First-principles data

Task: estimate the r²SCAN result for MgH4C4O6 (I222).
Answer: position of the strongest infrared absorption band 3529 cm-1, intensity of the strongest infrared line 1927 km/mol, total integrated IR intensity 7145 km/mol and highest LO frequency of the IR-active modes 3570 cm-1

Q: What does r2SCAN+rVV10 and r2SCAN give for BaSrZnS3 (Pnma)?
A: The position of the strongest infrared absorption band is 182 cm-1, the intensity of the strongest infrared line is 513 km/mol, the total integrated IR intensity is 2035 km/mol and the highest LO frequency of the IR-active modes is 336 cm-1.

Q: What does r2SCAN+rVV10 and r2SCAN give for In2Te5(I)?
A: The position of the strongest infrared absorption band is 53 cm-1, the intensity of the strongest infrared line is 450 km/mol, the total integrated IR intensity is 1341 km/mol and the highest LO frequency of the IR-active modes is 204 cm-1.

Task: estimate the PBEsol+U result for Dy2Ru2O7 (Fd-3m).
Answer: position of the strongest infrared absorption band 575 cm-1, intensity of the strongest infrared line 5204 km/mol, total integrated IR intensity 11278 km/mol and highest LO frequency of the IR-active modes 690 cm-1

Q: What does r²SCAN give for β-Na2O7U2?
A: The position of the strongest infrared absorption band is 419 cm-1, the intensity of the strongest infrared line is 1482 km/mol, the total integrated IR intensity is 8892 km/mol and the highest LO frequency of the IR-active modes is 886 cm-1.

Q: What does r²SCAN give for Ca3Cl2O4Si (P21/c)?
A: The position of the strongest infrared absorption band is 968 cm-1, the intensity of the strongest infrared line is 753 km/mol, the total integrated IR intensity is 5138 km/mol and the highest LO frequency of the IR-active modes is 1012 cm-1.

Q: What does r2SCAN+rVV10 and r2SCAN give for ClISn (Pnma)?
A: The position of the strongest infrared absorption band is 46 cm-1, the intensity of the strongest infrared line is 310 km/mol, the total integrated IR intensity is 743 km/mol and the highest LO frequency of the IR-active modes is 248 cm-1.

Q: What does r2SCAN+rVV10 and r2SCAN give for BiCaFS2 (P4/nmm)?
A: The position of the strongest infrared absorption band is 72 cm-1, the intensity of the strongest infrared line is 3004 km/mol, the total integrated IR intensity is 4816 km/mol and the highest LO frequency of the IR-active modes is 426 cm-1.

Q: What does r2SCAN+U and HSE06 give for AlMoO3 (P21/m)?
A: The position of the strongest infrared absorption band is 486 cm-1, the intensity of the strongest infrared line is 1133 km/mol, the total integrated IR intensity is 3847 km/mol and the highest LO frequency of the IR-active modes is 915 cm-1.

Task: estimate the r2SCAN+U and HSE06 result for MgV2O4 (Cm).
Answer: position of the strongest infrared absorption band 435 cm-1, intensity of the strongest infrared line 773 km/mol, total integrated IR intensity 5807 km/mol and highest LO frequency of the IR-active modes 760 cm-1

Q: What does r²SCAN give for Bi14MoO24 (P1)?
A: The position of the strongest infrared absorption band is 202 cm-1, the intensity of the strongest infrared line is 2453 km/mol, the total integrated IR intensity is 35683 km/mol and the highest LO frequency of the IR-active modes is 899 cm-1.

Q: What does r²SCAN give for DyKO12P4 (C2/c)?
A: The position of the strongest infrared absorption band is 987 cm-1, the intensity of the strongest infrared line is 2023 km/mol, the total integrated IR intensity is 12830 km/mol and the highest LO frequency of the IR-active modes is 1357 cm-1.